First-principles data

compound; space group; case; functional; remark; result
BN; -; O migration by the interstitial mechanism, zinc-blende, charge 0; DFT (r2SCAN); this method missed its lab check; energy barrier for migration in three dimensions 2.12 eV
zinc-blende ZnS; -; Ag_i migration, 1+ charge state; RPA+ on r2SCAN's orbitals; this method missed its lab check; energy barrier for migration in three dimensions 0.33 eV
Ru; P63/mmc; Mn migration by the vacancy mechanism, hcp, on Ru's site, paired with a vacancy of Ru; DFT (r2SCAN); -; "3D migration energy barrier E_m 2.21 eV; highest transition-state energy among solute hops 1.17 eV; diffusion activation energy Q 4.98 eV; energy required to form a vacancy 2.89 eV; solute–vacancy binding energy E_b (E_b > 0 for attraction) 0.12 eV"
EuCo2Al9; No. 191; migration of the europium vacancy, path: the easiest; r2SCAN on a learned potential's paths; -; migration barrier E_m 1.88 eV
HfO2; -; O migration by the vacancy mechanism, monoclinic, charge +2; CCSD(T) embedded in RPA+; not checked against measurements; migration barrier for the shortest hop (2.53 Å) 0.89 eV
ZrO2; -; Sn migration by the vacancy mechanism, monoclinic, on Zr's site, paired with a vacancy of Zr, charge -4; RPA+ on HSE06's orbitals; this method missed its lab check; [0 0 1] migration barrier 2.36 eV
CdTe (cadmium telluride); -; Ru_i migration, 2+ charge state, unpaired electrons: 4; DFT (r2SCAN); The search reached its limit of time before it had tried every likely hop, so a lower path is likelier than usual; 3D migration energy barrier E_m 0.40 eV
4H-silicon carbide; No. 186; vacancy-mediated boron diffusion on the silicon sublattice, 2- charge state, unpaired electrons: 3; hybrid DFT (HSE06); -; "2D migration barrier in the (0 0 1) plane 3.48 eV; highest transition-state energy among solute hops 3.48 eV"
Al2O3; -; Ge migration by the vacancy mechanism, θ-phase, on Al's site, paired with a vacancy of Al, charge -2; RPA+ on r2SCAN's orbitals; this method missed its lab check; [0 1 0] migration barrier 3.07 eV
bixbyite yttrium(III) oxide; No. 206; Hf_i migration, 4+ charge state; hybrid DFT (HSE06); "r2SCAN's barrier changed by -0.49 eV from the smaller supercell to the larger, so it may not be converged in the cell's size; In r2SCAN a form with the displaced host atom further from the guest, or the host further rearranged, lies up to 0.4 eV below the lowest compact form"; 3D migration energy barrier E_m 1.65 eV
TiN; Fm-3m; Mo migration by the vacancy mechanism, rock-salt, on Ti's site, paired with a vacancy of Ti; DFT (r2SCAN); The test that the top is a first-order saddle didn't settle; "3D migration energy barrier E_m 4.23 eV; highest transition-state energy among solute hops 4.23 eV"
InGaZnO4; P2/m; V migration by the interstitial mechanism, ordered crystalline, charge +4, unpaired electrons: 1; DFT (r2SCAN); In r2SCAN a form with the displaced host atom further from the guest, or the host further rearranged, lies up to 0.4 eV below the lowest compact form; [0 1 0] migration barrier 1.29 eV
bulk 2H-tungsten disulphide; -; N_i migration, neutral charge state, unpaired electrons: 1; DFT (r2SCAN); this method missed its lab check; migration energy barrier E_m within the (0 0 1) plane 2.63 eV
tetragonal magnesium fluoride; -; migration of the fluorine vacancy, ion charge: -1, path: the easiest; HSE06 on a learned potential's paths; -; migration barrier E_m 0.74 eV
MgO (magnesia); -; He_i migration, neutral charge state; hybrid DFT (HSE06); -; 3D migration energy barrier E_m 0.75 eV
BiTh2N2; No. 139; migration of the nitrogen vacancy, path: the easiest; r2SCAN on a learned potential's paths; -; migration barrier E_m 1.20 eV
bulk 2H-molybdenum(IV) sulfide; No. 194; Cu_i migration, 1+ charge state; DFT (r2SCAN); -; 2D migration barrier in the (0 0 1) plane 0.46 eV
Si (silicon); -; vacancy-mediated nitrogen diffusion on the silicon sublattice, neutral charge state, unpaired electrons: 1; CCSD(T) embedded in RPA+; "The program warned of excitonic_instability at the lowest form or on the highest hop, so an electronic state may not be the lowest; The program warned of gap_may_close and lost_moment; The region's orbitals weren't clearly set apart from the rest in both structures, so the two regions may not be alike; this method missed its lab check"; energy barrier for migration in three dimensions 3.54 eV
Y3SbO7; Cmcm; Y migration by the vacancy mechanism, charge: 3, path: the easiest; HSE06 on a learned potential's paths; -; migration barrier E_m 2.50 eV
Ca2MnO4; I41/acd; Ca migration by the interstitial mechanism, charge: 2, path: the easiest; r2SCAN+U on a learned potential's paths; -; migration barrier E_m 0.36 eV
Si3N4; -; P migration by the interstitial mechanism, β-phase, charge -1; DFT (r2SCAN); this method missed its lab check; [0 0 1] migration barrier 0.71 eV
ZnO (zinc(II) oxide); -; vacancy-mediated scandium diffusion on the zinc sublattice, 1- charge state; DFT (r2SCAN); this method missed its lab check; migration energy barrier E_m within the (0 0 1) plane 1.20 eV
fluorite-type strontium fluoride; -; migration of the fluorine vacancy, 1+ charge state; CCSD(T) embedded in RPA+; -; migration barrier for the shortest hop (2.90 Å) 0.36 eV
TiO2; -; Mn migration by the interstitial mechanism, rutile, charge +3, unpaired electrons: 4; RPA+ on r2SCAN's orbitals; this method missed its lab check; [0 0 1] migration barrier 0.54 eV